Calculated properties

Within r²SCAN+rVV10, isolated Zr atom on substrate-free 1T-PtSe2 single layer with a cross-layer Se vacancy pair on nearest-neighbour top and bottom sites (at the transition state for passing through) is found to have a deformation energy of the sheet of 3.38 eV.

Within r²SCAN+rVV10, one Si atom + pristine 1L-WS2 (1H phase, no substrate) (at the transition state for passing through) (remark: bonds of the sheet break open) is found to have a deformation energy of the sheet of 4.90 eV and a net spin moment of 0.00 μB.